Computed values

According to PBEsol, C$_2$TaV(11$\bar{2}$0) surface [R$\bar{3}$m] (9.2 Å film) has a work function of 4.23 eV. According to PBEsol, GaNi$_2$Sb(100) surface [Pmn2$_1$] (3.6 Å film) has a work function of 4.52 eV. According to PBE, the (111) surface of Zr [Fm-3m] (5.1 Å film) has a work function of 4.11 eV. Measurements on Zr (P63/mmc) find a work function of 4.1 eV (thermionic emission). According to r2SCAN, the (11-20) surface of VSiC2 [P3m1] (4.7 Å film) has a work function of 4.61 eV.